First-principles data

crystal; case; theory; remark; log10(k/s⁻¹) from the adsorbed state at 150 °C; log10(k/s⁻¹) from the adsorbed state at 250 °C; log10(k/s⁻¹) from the adsorbed state at 350 °C
(0001) surface of fluorinated α-Al2O3, 10.2 F atoms/nm²; "ligand transfer F* + AlCl(CH3)2 → CH3* + AlFCl(CH3), which hands CH3 to a top Al atom (originally bonded to 2 O and 2 F; already with 2 CH3 in place of as many F), periodic surface cell, 1.37 nm² in area"; transition-state theory on RPBE//r2SCAN+rVV10; "r2SCAN+rVV10 missed its lab check on barriers; a lower path may exist; the barrier may be largely the molecule's release from another site; the products lie above the transition state; the starting surface has a lower form"; -27.9; -20.3; -15.2